According to transition-state theory on HSE06-D3(BJ)//r2SCAN+rVV10, the reaction [C2H6N]* + Ru(EtCp)2 → EtCp* + [C2H6N]Ru(EtCp) (Ru(EtCp)2 = bis(ethylcyclopentadienyl)ruthenium) at a full inhibitor layer of (dimethylamino)trimethylsilane (bound by SiMe3(NMe2) → SiC3H9* + C2H6N*; 0.8 per nm²) on HfO2 (amorphous, bare surface) (at a gas pressure of 10 Pa, in a 1.19 nm² simulation cell) (remark: not checked against measurements; an unconfirmed saddle; one patch of a glass that a learned potential made; the separated products may be too high; with estimated vibrations) has a log10 of the net rate per site in s⁻¹, ignoring competing reactions (150 °C) of -33.0, a log10 of the net rate per site in s⁻¹, ignoring competing reactions (250 °C) of -26.2 and a log10 of the net rate per site in s⁻¹, ignoring competing reactions (350 °C) of -22.1.